Simulation summary

tetragonal Mg2Sc2Au2AgZn (P-4m2) by DFT-r2SCAN -> a 4.694 angstrom, c 6.613 angstrom